First-principles data

Q: What does DD-RSH-CAM give for LiN$_{2}$V (Pna2$_{1}$)?
A: The calculated DD-RSH-CAM minimum direct gap minus fundamental gap is 0.29 eV.

Task: estimate the DD-RSH-CAM with spin-orbit coupling result for In2TeSe4 (I4/m).
Answer: calculated DD-RSH-CAM minimum direct gap minus fundamental gap 0.15 eV